At the PBE level, SnP (I4mm) (-3% biaxial strain in the (001) plane) shows a volume of 21.9 Å³ per atom.